Calculated properties

compound  symmetry  system  theory  result
GaInB2N4  P3m1  -  GGA-PBE  D(E) averaged from about 0.2 eV below to about 0.2 eV above EF 0.553 states/eV per atom
ZrPCl  P-4m2, tetragonal  at 0.5 GPa  LDA  V/N 20.2 A^3/atom